- polar Pca2₁ HfO2 with cation-site fractions of 3.12% Ba and 3.12% Mo, stress-free, one quasi-random Hf30BaMoO64 cell, single domain, axis 1 the long one and 3 along the polarization as counted from fluorite: DFT-PBEsol (remark: not checked against measurements; uncertain, as one strain is very soft; functionals disagree widely) piezoelectric constant d33 -2.4 pm/V
- Cu_5 cluster on the clean InP(110) surface, lowest form found, unreacted with the surface: rev-vdW-DF2 (remark: the same calculation in r2SCAN+rVV10 missed its lab check; may include a change of the surface itself; an atom lies within the surface; includes a change of depth between the clusters; rests on an intact structure that is metastable against reacting with the surface) energy to split into adsorbed clusters of 3 and 2 atoms 0.26 eV
- InGaZnO4 [P2/m], N on O's site next to Zn on Ga's site, with its cations ordered, on the O site with 2 Ga + 2 Zn neighbours at a mean 1.99 Å, net spin 2 μB at charge 0 and 1 μB at charge -1, in a metastable form at charge -1: DFT-HSE06 (remark: one charge is never the lowest (negative U); the pair isn't bound at some charges; such values missed their lab check) emission width at 0 K (electron capture at charge 0) 0.47 eV, emission width at 0 K (hole capture at charge -1) 0.41 eV
- pristine Al(111), surface Al atom (bonded to 6 Al, and to F of the adsorbate; 0.4 Å above the adsorbate-free surface's top heavy atom; one of 2 alike) beside reacted XeF2 (split into Xe (with no bond to the surface) and 2 × F (on Al)), coverage 0.91 per nm²: r2SCAN ΔSCF on r2SCAN+rVV10 geometries (remark: its lab check passed, but had no case like this; other products may be lower) core-level Al 2p3/2 binding energy (from the Fermi level, calibrated to one measured line) 72.94 eV, core-level Al 2p3/2 binding-energy shift (relative to the substrate's own line) 0.29 eV, initial-state part of the Al 2p3/2 shift (relative to the substrate's own line) 0.02 eV, final-state (screening) part of the Al 2p3/2 shift (relative to the substrate's own line) 0.27 eV
- h-boron nitride [P63/mmc, no. 194], Si substituting for B paired with O substituting for N, at the measured lattice, charge -1, spin 1/2, about C1 symmetry, nucleus: B with 3 N at 1.52 to 1.53 Å, 2.16 Å from the atom with the most spin: DFT-HSE06 (remark: this charge is never the stable one; in a test radical the isotropic part was over 25% off the all-electron value) principal ¹¹B hyperfine value (smallest in size) 54.2 MHz, principal ¹¹B hyperfine value (middle in size) 54.5 MHz, principal ¹¹B hyperfine value (largest in size) 80.8 MHz, core-polarization part of the isotropic ¹¹B hyperfine coupling -9.09 MHz
- amorphous 5:1:3 indium-gallium-zinc oxide, Zn atom (bonded to 3 O; to 4 O without the defect; 1.70 Å from the defect) at an O vacancy with one H 3.0 Å away (charge -1; as H on metal; the missing O was bonded to 1 Ga and 2 Zn; the metals nearest to the vacant site are Ga at 1.6 Å, Zn at 1.7 Å, Zn at 2.0 Å, Zn at 3.0 Å and Zn at 3.2 Å): DFT-r2SCAN (remark: such values missed their lab check; a learned potential made the glass; it may ionize in a larger cell; metals trap two of the electrons, and in HSE06 such forms are almost never as stable as charge +1) quadrupole coupling C_Q of ⁶⁷Zn -10.2 MHz, field-gradient asymmetry η 0.06
- hydroxylated α-Al2O3(0001) surface (15.3 bridging OH nm⁻²), reaction O-AlMe(OiPr)* + O3 → O-Al(OiPr)(OOOMe)* (oxidant's insertion; following O-H* + AlMe2(OiPr) → O-AlMe(OiPr)* + CH4; the grafted Al is bonded to one O and one OH of the surface), 1.37 nm² cell: rev-vdW-DF2//r2SCAN+rVV10 (remark: not checked against measurements) adsorption energy before reaction (negative if bound) -0.45 eV
- the reaction NiCp(NO)* → Ni(NO)* + (Cp)* on Ni(111): r2SCAN+rVV10//rev-vdW-DF2 (remark: the same calculation in rev-vdW-DF2 missed its lab check; only an estimate, as no saddle converged) activation barrier from the adsorbed reactant 0.76 eV, energy of the transition state relative to the gas-phase reactant -1.81 eV
- β-ZrF4(100) carrying one extra ZrF4 formula unit, added Zr atom (originally bonded to 6 F) carrying 2 OiPr (the surface has 2 F fewer), 1.54 nm² cell: r2SCAN+rVV10 (remark: a state may be metastable) Bader charge of the Zr atom 2.76 e, total Bader charge of the ligands -1.06 e, outward displacement of the Zr atom 0.02 Å, length of the Zr atom's shortest bond to the surface 2.11 Å, number of the Zr atom's remaining bonds to the surface 3
- ethyl mercaptan (C2H5SH) on a bare (100)-oriented ZrN substrate, coverage 0.73 per nm², intact: rev-vdW-DF2 (remark: the same calculation in r2SCAN+rVV10 missed its lab check) adsorption energy (negative if bound) -0.86 eV
- wurtzite ZnO [P63mc], In on Zn's site next to Na on Zn's site, charge 0, Cs symmetry, local vibrational mode: the only one, in a phonon gap: DFT-r2SCAN (remark: its lab check passed, but had no case like this) harmonic wavenumber 281 cm-1
- amorphous Ga-Zn oxide (Ga:Zn = 1:1), Zn atom (bonded to 4 O; 3.73 Å from the defect) at an O vacancy holding one H (charge +1; as H on metal; the missing O was bonded to 1 Ga and 3 Zn; nearest metals Zn at 1.9 Å, Zn at 1.9 Å, Ga at 2.0 Å, Zn at 2.4 Å and Zn at 3.7 Å): DFT-r2SCAN (remark: such values missed their lab check; a learned potential made the glass) quadrupole coupling C_Q of ⁶⁷Zn -10.9 MHz, field-gradient asymmetry η 0.15
- reaction Ni(CH3NC(CH3)NCH2)(Me-amd)* → Ni(Me-amd)* + CH3NC(CH3)NCH2* on Ni/Si-terminated NiSi(010) (axes b < a < c), Me-amd: N,N'-dimethylacetamidinate: harmonic transition-state theory on RPBE//rev-vdW-DF2 (remark: the surface itself rearranges; the path may rise further; may include a sideways shift of the top layer, which this method favours; only an estimate, as no saddle converged) log10 of the forward rate constant in s⁻¹ (200 °C) 11.5, log10 of the forward rate constant in s⁻¹ (300 °C) 11.6, log10 of the forward rate constant in s⁻¹ (400 °C) 11.7
- a regular Hf-O bond near the interface of orthorhombic HfO2(100) on amorphous SiO2, 0.6 Å into the orthorhombic HfO2 from interface 1, total charge 0, reaction: Hf-O + HF → Hf-F + H-O: HISS (remark: one path at one site in one model; not checked against measurements) forward barrier 0.31 eV, reverse barrier 0.60 eV, reaction energy (final less initial state) -0.29 eV
- gaseous Zr(OtBu)3, name: tris(tert-butoxo)zirconium: G0W0@ωB97X-D3(BJ)//ωB97X-D3(BJ) (remark: not checked against measurements) binding energy of occupied level 7 (counted from the highest, with levels of like energy grouped) 13.9 eV, binding energy of occupied level 8 (counted from the highest, with levels of like energy grouped) 15.3 eV, binding energy of occupied level 9 (counted from the highest, with levels of like energy grouped) 15.7 eV, binding energy of occupied level 10 (counted from the highest, with levels of like energy grouped) 18.0 eV, binding energy of occupied level 11 (counted from the highest, with levels of like energy grouped) 18.3 eV, binding energy of occupied level 12 (counted from the highest, with levels of like energy grouped) 22.3 eV
- Nb2O5 (amorphous), reaction Nb-O + H2S → Nb-SH + H-O of one molecule with one Nb-O bond, at one 1.86 Å bond picked as typical, with the attacked Nb bonded to 6 O, and the leaving O to 2 Nb at an angle of 145° to the bond: r2SCAN+rVV10 (remark: a learned potential made the glass; other bonds change too; the molecule splits at another bond first) zero-point correction to the reaction energy (from the free gas and the empty glass) 0.17 eV
- GaP (gallium(III) phosphide), Li substituting for Ga, charge -1, spin 1/2, about C3v symmetry, nucleus: P with 3 Ga at 2.34 Å and 1 Li at 2.54 Å, with the most spin: DD-PBE0 on HSE06 geometries net spin on the atom (in its Voronoi cell) 0.344 electrons
- AlN(10-10), with one NH2 on each top Al and one H on each top N, band of the Al-N stretch of NH2 bonded to Al (mixed with the rock of NH2 bonded to Al; motion of the slab's own bonds; 4 modes per cell) at the reacting site before the step N-H* + Hf(NEtMe)4 → N-Hf(NEtMe)3* + HNEtMe, 0.9 nm² cell: rev-vdW-DF2 mean length of the stretching bonds 1.844 Å
- the aqueous cleavage of the Si-N bond of SiF3-N(SiH3)2 (a cluster model of silicon nitride) by HF, 4 further explicit waters, etchant at 1 mol/L, an alternative to the lowest path found, associative path: ωB97M-V/C-PCM//B3LYP-D4 (remark: this method missed its lab check; ωB97M-V's Si-N barriers are far below those from measured etch rates) Gibbs energy barrier at 25 °C (largest rise from the reactants or any minimum reached first) 44.9 kJ/mol
- Si3N4/Si(111) interface with a nearby nitrogen vacancy, 4.5 Å into the amorphous Si3N4 from interface 1, at a site bonded to 3 Si: DFT-HSE06 (remark: one site in one model; a metastable level; this method missed its lab check) transition level above valence band of Si (+1/0) 0.49 eV, transition level below conduction band of Si (+1/0) 0.64 eV, transition level above valence band of amorphous Si3N4 (+1/0) 1.95 eV, transition level below conduction band of amorphous Si3N4 (+1/0) 2.49 eV
- free-standing ZrO2 slab (parent phase: antipolar orthorhombic Pbca, orientation: (100), cation layers: 6), indexed on a 10.1 × 5.3 × 5.1 Å cell, with 1 × (O replaced by 2 F) on each face per 27 Å² cell: PBEsol on r2SCAN+rVV10 geometries (remark: not checked against measurements; the bare film is only metastable) energy change from the bare film (per O replaced by 2 F, taking up HF and giving off H2O, negative if favorable) -2.314 eV
- alpha-quartz SiO2 [P3221], S on O's site next to interstitial F, in its lowest form at each charge: DFT-r2SCAN (remark: the supercell may bias an open shell's anisotropy; not checked against measurements) slope of the formation energy with tensile biaxial strain in the (001) plane (charge 0) -195 meV/%, slope of the formation energy with tensile strain under uniaxial stress along [100] (charge 0, minimum over orientations) -106 meV/%, slope of the formation energy with tensile strain under uniaxial stress along [100] (charge 0, maximum over orientations) -41 meV/%
- amorphous 3:1:1 indium-gallium-zinc oxide, Zn atom (neighbours O at 1.89, 1.94, 1.96 and 2.06 Å; nearest metal In at 2.97 Å; 2.29 Å from the defect) at interstitial H (charge +1; as a hydroxyl; nearest metals Zn at 2.3 Å, Zn at 2.5 Å, In at 2.6 Å, In at 2.8 Å and In at 2.8 Å): DFT-r2SCAN (remark: not checked against measurements; a learned potential made the glass; includes a lasting rearrangement of the glass; without the cell's charged background, about 0.2 eV higher per unit of positive charge; with the core hole its sign may differ) initial-state Zn 1s binding-energy shift (relative to its element's mean in the defect-free film) 0.24 eV, initial-state Zn 1s binding-energy shift (relative to the same atom without the defect) -0.58 eV
- clean Si0.25Ge0.75(001)-(2×1) surface, band of the Si-H stretch of SiH bonded to two Ge and Si (one mode per cell) at the reacting site after the step BH3(g) → BH2* + H* (at the two atoms of one dimer (bare Si and bare Si)), 2.5 nm² cell: r2SCAN+rVV10 (remark: the product may have lower forms) mean length of the stretching bonds 1.499 Å, Cartesian force constant between the bond's two atoms (along the bond) 15.4 eV/Å²